According to r2SCAN, recoil-free γ-ray resonance absorption by iridium-193 in Ir2CaO6 (space group Pnma) has an isomer shift against Ir metal (Ir) of -0.21 mm/s.
At the r2SCAN level, the 193Ir Mössbauer spectrum of Sr2Ir2ZnGa (space group Ibam) shows an isomer shift against Ir metal (Ir) of 1.21 mm/s.
According to r2SCAN, the 193Ir Mössbauer spectrum of Mn2Co2Ir2AlSi (space group P-4m2) has an isomer shift against Ir metal (Ir) of 0.43 mm/s.
According to r2SCAN, recoil-free γ-ray resonance absorption by iridium-193 in IrMnCaP2 (space group I-4m2) has an isomer shift against Ir metal (Ir) of -0.64 mm/s.
At the r2SCAN level, the 193Ir Mössbauer spectrum of BiIrS (space group P21/c) shows an isomer shift against Ir metal (Ir) of -0.79 mm/s.
According to r2SCAN, the 193Ir Mössbauer spectrum of Ca2Ir2Zn3 (space group C2/m) has an isomer shift against Ir metal (Ir) of 0.73 mm/s.
According to r²SCAN+rVV10, recoil-free γ-ray resonance absorption by iridium-193 in IrLa6Br11 (space group C2/m) has an isomer shift against Ir metal (Ir) of 3.13 mm/s.
According to r2SCAN, recoil-free γ-ray resonance absorption by iridium-193 in Ir4ScY (space group F-43m) has an isomer shift against Ir metal (Ir) of 1.08 mm/s.
At the r2SCAN level, recoil-free γ-ray resonance absorption by iridium-193 in Bi2IrZr3Hf3 (space group P-62m) shows an isomer shift against Ir metal (Ir) of 2.51 mm/s.
According to r2SCAN, recoil-free γ-ray resonance absorption by iridium-193 in IrTa4C2 (space group Cmcm) has an isomer shift against Ir metal (Ir) of 1.90 mm/s.
At the r2SCAN level, recoil-free γ-ray resonance absorption by iridium-193 in Ir2Zr7Te2 (space group Imm2) shows an isomer shift against Ir metal (Ir) of 2.70 mm/s.
At the r2SCAN level, recoil-free γ-ray resonance absorption by iridium-193 in IrLa2 (space group Cmc21) shows an isomer shift against Ir metal (Ir) of 2.87 mm/s.
According to r2SCAN, the 193Ir Mössbauer spectrum of SrIr4In6 (space group I-42m) has an isomer shift against Ir metal (Ir) of -0.48 mm/s.
According to r2SCAN, recoil-free γ-ray resonance absorption by iridium-193 in IrNi3Cr (space group P21/m) has an isomer shift against Ir metal (Ir) of 1.08 mm/s.
At the r2SCAN level, recoil-free γ-ray resonance absorption by iridium-193 in Pd2IrLa6 (space group P21/c) shows an isomer shift against Ir metal (Ir) of 3.95 mm/s.
At the r2SCAN level, recoil-free γ-ray resonance absorption by iridium-193 in Ir3Ti5 (space group P63/mcm) shows an isomer shift against Ir metal (Ir) of 2.27 mm/s.
At the r2SCAN level, recoil-free γ-ray resonance absorption by iridium-193 in Ir2MgSr3O9 (space group P-3m1) shows an isomer shift against Ir metal (Ir) of -0.12 mm/s.
At the r2SCAN level, recoil-free γ-ray resonance absorption by iridium-193 in In5Ir2Sc4 (space group P2/m) shows an isomer shift against Ir metal (Ir) of 1.29 mm/s.
According to r2SCAN, recoil-free γ-ray resonance absorption by iridium-193 in Zn6Ir (space group Fm-3m) has an isomer shift against Ir metal (Ir) of -1.15 mm/s and a quadrupole splitting (Ir) of 0.00 mm/s.
According to r2SCAN, the 193Ir Mössbauer spectrum of RuIrGa2 (space group P4/mmm) has an isomer shift against Ir metal (Ir) of -1.17 mm/s.
According to r2SCAN, the 193Ir Mössbauer spectrum of MgIr2O6 (space group P42/mnm) has an isomer shift against Ir metal (Ir) of 0.01 mm/s.
According to r2SCAN, recoil-free γ-ray resonance absorption by iridium-193 in pyrochlore Ir2In2O7 has an isomer shift against Ir metal (Ir) of -0.78 mm/s.
According to r2SCAN, recoil-free γ-ray resonance absorption by iridium-193 in AlIrY4 (space group F-43m) has an isomer shift against Ir metal (Ir) of 2.63 mm/s.
At the r2SCAN level, recoil-free γ-ray resonance absorption by iridium-193 in GaIr2TiLa (space group I-4m2) shows an isomer shift against Ir metal (Ir) of 1.95 mm/s.